{"formula": "one Ta atom on free-standing monolayer 1H-MoS2 with two neighbouring empty S columns", "xc": "r2SCAN+rVV10", "remark": "not checked against measurements; leaving the opening costs more; a lower state that displaces an atom of the sheet isn't counted", "barrier to cross the sheet from its most stable binding site [eV]": 1.91}
{"formula": "individual Ti atom on a free-standing 1H-MoSe2 membrane with a hole of one Mo atom and the six Se atoms bonded to it", "xc": "rev-vdW-DF2 on r2SCAN+rVV10 geometries", "remark": "not checked against measurements; may not be converged; the empty opening is metastable; leaving the opening costs more", "barrier to cross the sheet from its most stable binding site [eV]": 0.58}
{"formula": "isolated Mo atom on suspended defect-free single-layer 2H-MoS2, strained 4% biaxially in tension", "xc": "RPBE on r2SCAN+rVV10 geometries", "remark": "not checked against measurements; may not be converged; assumes that the spin changes freely", "barrier to cross the sheet from its most stable binding site [eV]": 1.71}
{"formula": "individual Cr atom on a free-standing 1H-MoSe2 membrane with a hole of one Mo atom and the six Se atoms bonded to it", "xc": "RPBE on r2SCAN+rVV10 geometries", "remark": "not checked against measurements; the empty opening is metastable; assumes that the spin changes freely; leaving the opening costs more; a lower state that displaces an atom of the sheet isn't counted", "barrier to cross the sheet from its most stable binding site [eV]": 0.23}
{"formula": "one Ir atom on defect-free freestanding single-layer 1T-PtSe2", "xc": "RPBE on r2SCAN+rVV10 geometries", "remark": "not checked against measurements; may not be converged; a lower state that displaces an atom of the sheet isn't counted", "barrier to cross the sheet from its most stable binding site [eV]": 1.60}
{"formula": "one Co atom on free-standing monolayer 1T-SnS2 with one S vacancy in the upper face", "xc": "RPBE on r2SCAN+rVV10 geometries", "remark": "not checked against measurements", "barrier to cross the sheet from its most stable binding site [eV]": 2.44}
{"formula": "single Rh atom on free-standing monolayer 1H-TaS2 with a single Ta vacancy", "xc": "r2SCAN+rVV10 on rev-vdW-DF2 geometries", "remark": "not checked against measurements; leaving the opening costs more; noisy, as this method makes the sheet falsely magnetic", "barrier to cross the sheet from its most stable binding site [eV]": 4.18}
{"formula": "one Mo atom on free-standing pristine monolayer GaS", "xc": "HSE06+rVV10 on r2SCAN+rVV10 geometries", "remark": "not checked against measurements; the top is a crossing of two electronic states; the highest hop lies on one face, not in the crossing; assumes that the spin changes freely", "barrier to cross the sheet from its most stable binding site [eV]": 2.39}
{"formula": "one Zn atom on free-standing monolayer 1H-WSe2 with one Se vacancy in the upper face", "xc": "r2SCAN+rVV10", "remark": "not checked against measurements", "barrier to cross the sheet from its most stable binding site [eV]": 4.09}